Simulation summary

According to PET-MAD-S 1.6 (machine-learned potential), Au2GeSSe2 (space group Imm2) has a K0 of 47 GPa. According to EAM (force field), intermetallic MgTi2Pt3 (space group P4/mmm) (remark: doubtful: it relaxed to a cell whose proportions differ from the given one's by over 8%) has a K0 of 129 GPa. According to DFT-PBEsol, intermetallic NbPd4 (space group I4/m) has a K0 of 218 GPa. At the DFT-PBEsol level, intermetallic Hf2AgCu (space group P4mm) shows a K0 of 135 GPa. According to DFT-PBEsol, MoNiSi2 (space group P4/nmm) has a K0 of 209 GPa. According to PET-MAD-S 1.6 (machine-learned potential), intermetallic CuIr3 (space group Cmmm) has a K0 of 242 GPa. At the DFT-PBEsol level, MgO (space group F-43m) shows a K0 of 122 GPa. Experimentally, MgO (magnesiowustite) has a bulk modulus of 160 GPa (isothermal). According to MACE-MPA-0 (machine-learned potential), intermetallic Pd4Al3Ga (space group Im-3m) has a K0 of 145 GPa.